Formula; Space group; System; Method; Remark; Lowest optical phonon at the zone centre (negative if imaginary) [cm⁻¹]
TlBa2SbO6; R-3; -; DFT-PBEsol; -; 36.56
FeNaF6; R-3; -; PET-OMat-S (machine-learned potential); -; -68.65
CuMn7O8; P4/mmm; -; DFT-PBEsol; not the ground state; 66.42
AlZnZr2; P4/mmm; -; DFT (LDA); -; 130.2
beta-Cu2BaS2; -; -; MACE-MPA-0 (machine-learned potential); -; 58.70
InCdSb; R3m; -; PET-OMAD-S (machine-learned potential); -; 43.68
Al3Si5N9O; Pbcm; -; SevenNet-0 (machine-learned potential); -; -273.2
C16H22O8; P-1; -; HSE06+D3(BJ); doubtful: the cell isn't fully relaxed; 45.70
Ga2NiCo4Cu; R-3m; -; SevenNet-l3i5 (machine-learned potential); -; 98.26
VCaI4; P2/m; -; PET-OMat-S+D3(BJ) (machine-learned potential); -; 57.42
CO2-III; Cmce; +2.25% biaxial strain parallel to (010), zero out-of-plane strain; rVV10; -; 47.76
Ag2AuSb4; C2/m; -; PET-OMAD-S (machine-learned potential); -; 30.54